formula	space group	theory	average DOS within approximately ±0.4 eV of the Fermi level [states/eV per atom]
ordered Ba₀.₇₅Sr₀.₂₅Mg₂	#160	WC	0.856